r2SCAN gives Rb2ClF·2H2O (space group Pmm2) an exfoliation energy of 48.7 meV/Å².
r2SCAN gives the (011) surface of HgInGaSe2S2 (space group C2) a surface energy σ of 0.42 J m⁻².